Formula	Space group	System	Theory	Remark	Result
DyCr₄Al₈	I4/mmm, No. 139	-	r²SCAN	without LO-TO splitting	highest zone-center phonon frequency 394 cm-1
MgSn₂F₆	P2₁/c, No. 14	-	r²SCAN	-	static dielectric constant 5.6
Ta₂RuPtSn₂	I4̄2d, No. 122	-	r²SCAN	-	rms displacement at 298 K (Ta, c) 0.057 Å; rms displacement at 298 K (Ta, perpendicular to c) 0.058 Å; rms displacement at 298 K (Ru, c) 0.057 Å; rms displacement at 298 K (Ru, perpendicular to c) 0.058 Å; rms displacement at 298 K (Pt, c) 0.060 Å; rms displacement at 298 K (Pt, perpendicular to c) 0.060 Å
CaWON₂	P1, No. 1	-	HSE06+SOC	-	undoped conductivity over relaxation time (900 K) 0.00044 ×10¹⁸ per Ω m s
ZnGaAlSe₄	I4̄, No. 82	p-type transport	r²SCAN+SOC	-	highest power factor over relaxation time (300 K) 11 ×10¹⁰ W/(m K² s); highest power factor over relaxation time (600 K) 35 ×10¹⁰ W/(m K² s); highest power factor over relaxation time (900 K) 56 ×10¹⁰ W/(m K² s)
Pr2Be2GeO7	P-421m	at 600 K	r²SCAN	-	lattice thermal conductivity (a) 3.9 W/(m K); lattice thermal conductivity (b) 3.9 W/(m K); lattice thermal conductivity (c) 4.2 W/(m K)
BaMnGe	P4/nmm, No. 129	-	r²SCAN	-	highest mode slope 2.5 cm-1/GPa; highest mode Gruneisen parameter 0.35; least Gruneisen parameter of modes from 50 cm-1 0.35; bulk modulus 28 GPa
SmCuS₂	P2₁/c, No. 14	-	r²SCAN	-	mean phonon frequency (Sm) 108 cm-1; mean phonon frequency (Cu) 114 cm-1; mean phonon frequency (S) 244 cm-1
thallium hexachlorostannate (Tl₂SnCl₆)	Fm3̄m, No. 225	-	r²SCAN+rVV10	-	mean phonon frequency (Tl) 31 cm-1; mean phonon frequency (Sn) 159 cm-1; mean phonon frequency (Cl) 164 cm-1
strontium aluminate (SrAl₂O₄)	P6₃, No. 173	-	r²SCAN	without LO-TO splitting	highest zone-center phonon frequency 912 cm-1
Hf3Ni4Bi2Sb2	I-42m	-	r²SCAN	-	highest polar longitudinal frequency 243 cm-1
SrLaMnTaO6	Pc	-	r²SCAN+U	-	rms displacement along one axis at 0 K (Sr) 0.041 Å; rms displacement along one axis at 0 K (La) 0.035 Å; rms displacement along one axis at 0 K (Mn) 0.042 Å; rms displacement along one axis at 0 K (Ta) 0.027 Å; rms displacement along one axis at 0 K (O) 0.059 Å
Mg₂GaTaN₄	Pmn2₁, No. 31	at 300 K	r²SCAN	-	lattice thermal conductivity (a) 59 W/(m K); lattice thermal conductivity (b) 40 W/(m K); lattice thermal conductivity (c) 46 W/(m K)
Ca₂HoTaO₆	P2₁/c, No. 14	at 600 K	r²SCAN	-	cubic forces at classical thermal displacements percent of harmonic 22; four phonon percent of heat carrying phonons scattering 24; tunnelling percent of conductivity 41
ZnScGaO₄	R3m, No. 160	at 600 K	r²SCAN	-	frequency below which heat is carried (50%) 73 cm-1; frequency below which heat is carried (90%) 219 cm-1
ErHCl	R3̄m, No. 166	-	r²SCAN+rVV10	-	mean phonon frequency (Er) 118 cm-1; mean phonon frequency (H) 1126 cm-1; mean phonon frequency (Cl) 197 cm-1